formula & space group & theory & remark & top optical phonon [cm-1] \\
\hline
rhombohedral LaBiO3 & R3c & r²SCANh & without LO-TO splitting & 566 \\
orthorhombic ZnGeAsP & I212121 & r²SCANh & without LO-TO splitting & 370 \\